First-principles data

formula; symmetry; case; method; remark; formation energy [eV]
ScPd₅S; #123; neutral Sc vacancy (VSc), 28-atom cell, chemical potentials of the pure elements; MACE-MPA-0 (machine-learned potential); -; 4.5
ordered ZrTa₀.₅Nb₀.₅Te₄; #164; neutral Nb-on-Zr antisite defect (NbZr), 36-atom cell, chemical potentials of the pure elements; optB88-vdW; doubtful: it includes the strain energy of another functional's geometry; 1.5
IrAl₅; #140; neutral Al self-interstitial (Alᵢ), 24-atom supercell, Ir-rich conditions; r²SCAN; -; 2.0
Sc5Sb4Se; Immm; neutral Sb interstitial, 30-atom cell, from the pure elements; PET-OMat-S (machine-learned potential); -; 3.0
Sc₂Pd₅Al; #55; neutral N interstitial (Nᵢ), 32-atom cell, chemical potentials of the pure elements; HSE06; doubtful: it includes the strain energy of another functional's geometry; 0.2
Ti₂MnIr₂NiAl₂; #115; neutral Mn-on-Ir antisite defect (MnIr) (site 2 of 2), 32-atom cell, chemical potentials of the pure elements; PBEsol; -; 1.7
CdSn₄Te₅; #139; neutral Cd-on-Te antisite defect (CdTe) (next to 4 Cd and 2 Sn), 50-atom cell, chemical potentials of the pure elements; PBEsol; -; 1.6
FrRb2Br3; P-3m1; neutral Fr-on-Rb antisite, 24-atom cell, from the pure elements; PBEsol; -; 0.2
YGaAl₆N₈; #111; neutral N vacancy (VN) (next to 3 Al and 1 Ga), 32-atom cell, chemical potentials of the pure elements; r2SCAN+D3(BJ); -; 5.6
ordered HfTa₀.₅Nb₀.₅C₂; #166; neutral Hf vacancy (VHf), 32-atom cell, chemical potentials of the pure elements; optB88-vdW; doubtful: it includes the strain energy of another functional's geometry; 6.6
Ca₆ZnGa; #139; neutral Ga-on-Zn antisite defect (GaZn), 32-atom cell, chemical potentials of the pure elements; SOGGA; doubtful: it includes the strain energy of another functional's geometry; -0.5
LiZn₂GaO₄; #121; neutral Li-on-Zn antisite defect (LiZn), 32-atom cell, chemical potentials of the pure elements; r²SCAN; -; 1.2
Pt₃Au₂Cu₄; #12; neutral Pt-on-Cu antisite defect (PtCu) (next to 3 Au, 3 Cu and 6 Pt), 36-atom cell, chemical potentials of the pure elements; r²SCAN; -; 0.2
Sr₂Pt₆BP; #166; neutral Sr vacancy (VSr), 30-atom cell, chemical potentials of the pure elements; LDA; doubtful: it includes the strain energy of another functional's geometry; 5.1
ordered In₀.₃₇₅Ga₀.₆₂₅N; #8; neutral N vacancy (VN) (site 4 of 6), 32-atom cell, chemical potentials of the pure elements; WC; doubtful: it includes the strain energy of another functional's geometry; 2.6
Sc₃Ru₂Pt; #164; neutral Pt vacancy (VPt), 36-atom cell, chemical potentials of the pure elements; r²SCAN; -; 3.8